a bilayer of α-In2Se3-type Ga2Te3 (fourfold side down) in AbBcA AbBcA stacking (sites lettered from the bottom, anions in capitals) was studied in DFT-LDA (remark: not checked against measurements; rough, as the gap is nearly or fully closed; a layer's own planes slip at some shifts, so it may keep its form only by symmetry), where its relative energy with respect to AbBcA BcCaB stacking equals 129.65 meV per unit cell, its perpendicular distance between facing atomic planes of neighbouring layers equals 4.061 Å and its electrostatic potential step Δφ across the slab (vacuum above minus below) equals -869.7 mV.